Calculated properties

| compound | symmetry | case | method | magnetic moment [μB/atom] |
|---|---|---|---|---|
| Ag2MnCr2S6 | C2/m, #12 | - | HSE06 hybrid DFT | 0.8 |
| Ni4Au2CuAg2 | C2/m | - | HSE06 hybrid DFT | 0.4 |
| Ga2V2O7(110) surface | C2/m, #12 | 9.7 Å film | HISS | 0.2 |
| Ta2Co3Au2(0001) surface | R-3m, #166 | 6.6 Å film | DFT-LDA | 0.1 |